Computed values

Compound	Case	Method	Remark	Result
clean ruthenium (0001) surface	H2O adsorbed on a full inhibitor layer of 1,3-dimethylimidazol-2-ylidene (bound by IMe → C5H7N2* + ½ H2; 3.8 per nm²), cell footprint 1.57 nm², gas pressure set to 10 Pa	transition-state theory on r²SCAN+rVV10	this method missed its lab check on layers' densities and losses; may be too slow, as its settled product isn't used	log10 θeq of the intact molecule at 250 °C, neglecting reactions -6.4
bare TiN(100) surface	H2 adsorbed on a full inhibitor layer of CF3COOH (bound by CF3COOH → C2O2F3* + ½ H2; 5.6 per nm²), cell footprint 1.78 nm², gas pressure set to 10 Pa	transition-state theory on r²SCAN+rVV10	this method missed its lab check on layers' densities and losses	log10 θeq of the intact molecule at 250 °C, neglecting reactions -6.5
clean tungsten (110) surface	bis(ethylbenzene)molybdenum adsorbed on a full inhibitor layer of butanethiol (bound by BuSH → C4H9S* + ½ H2; 6.1 per nm²), cell footprint 1.48 nm², gas pressure set to 10 Pa	transition-state theory on rev-vdW-DF2//r²SCAN+rVV10	not checked against measurements; a structure isn't fully relaxed; with estimated vibrations	log10 θeq of the intact molecule at 250 °C, neglecting reactions -10.7
surface-hydroxylated (-111)-oriented monoclinic HfO₂ carrying 2.3 terminally bound and 2.3 bridged OH per nm²	bis(ethylcyclopentadienyl)ruthenium adsorbed on a full inhibitor layer of aniline (bound by aniline + OH* → C6H6N* + H2O; 4.6 per nm²), less one molecule per cell,, cell footprint 1.31 nm², gas pressure set to 10 Pa	transition-state theory on rev-vdW-DF2//r²SCAN+rVV10	not checked against measurements; with estimated vibrations	log10 θeq of the intact molecule at 250 °C, neglecting reactions -8.4
clean copper (111) surface	TiI4 adsorbed on a full inhibitor layer of butanethiol (bound by BuSH → C4H9S* + ½ H2; 6.1 per nm²), cell footprint 1.48 nm², gas pressure set to 10 Pa	transition-state theory on r²SCAN+rVV10	not checked against measurements; with estimated vibrations	log10 θeq of the intact molecule at 400 °C, neglecting reactions -9.9
methylated amorphous SiO2 (a model of SiOCH), with 2.8 Si-CH3 and 1.4 OH per nm²	Si(NCO)4 adsorbed on a full inhibitor layer of (dimethylamino)trimethylsilane (bound by SiMe3(NMe2) + H* → SiC3H9* + C2H7N; 0.7 per nm²), 1.45 nm² cell, gas at 10 Pa	transition-state theory on rev-vdW-DF2//r²SCAN+rVV10	not checked against measurements; one patch of a glass that a learned potential made; the slab may have a lower form; with estimated vibrations	log10 θeq of the intact molecule at 250 °C, neglecting reactions -8.4
Mo native oxide, modeled as a-MoO₃ with 4.1 OH/nm²	MoO2Cl2 adsorbed on a full inhibitor layer of acetic acid (bound by AcOH + OH* → C2H3O2* + H2O; 4.1 per nm²), less one molecule per cell,, cell footprint 1.46 nm², gas pressure set to 10 Pa	transition-state theory on rev-vdW-DF2//r²SCAN+rVV10	not checked against measurements; a structure isn't fully relaxed; one patch of a glass that a learned potential made; the reference layer relaxed to a lower form; with estimated vibrations	log10 θeq of the intact molecule at 400 °C, neglecting reactions -10.4
clean rhodium (111) surface	tricarbonyl(trimethylenemethane)ruthenium adsorbed on a full inhibitor layer of (dimethylamino)trimethylsilane (bound by SiMe3(NMe2) → SiC5H14N* + ½ H2; 2.0 per nm²), less one molecule per cell,, cell footprint 0.99 nm², gas pressure set to 10 Pa	transition-state theory on optB88-vdW//r²SCAN+rVV10	not checked against measurements; crowded by its periodic images; its electronic state is in doubt; r2SCAN+rVV10's magnetism here may be an artefact; the inhibitors move aside, over an unknown barrier; with estimated vibrations	log10 θeq of the intact molecule at 250 °C, neglecting reactions 0.0
(0001) surface of wurtzite CoO bearing 5.7 bridging OH groups per square nanometre, representing cobalt native oxide	tetrakis(dimethylamido)hafnium adsorbed on a full inhibitor layer of (dimethylamino)trimethylsilane (bound by SiMe3(NMe2) + H* → SiC3H9* + C2H7N; 2.8 per nm²), less one molecule per cell,, cell footprint 1.40 nm², gas pressure set to 10 Pa	transition-state theory on HSE06-D3(BJ)//r²SCAN+rVV10	not checked against measurements; with estimated vibrations	log10 θeq of the intact molecule at 250 °C, neglecting reactions -12.9